DFT results

(101) surface of α-cristobalite SiO2 with 4.9 Q³ silanols/nm², band of the torsion of OH bonded to Si (one mode per cell) at the reacting site after the step Hf-O-H* + AlMe3 → Hf-O-AlMe2* + CH4 (earlier: HfCl4 binds at O-H and loses Cl as HCl, then H2O replaces the grafted group's Cl with OH, releasing HCl (three times)), 1.6 nm² cell by rev-vdW-DF2 (remark: not checked against measurements; the product may have lower forms) -> out-of-plane IR intensity per cell 19 km/mol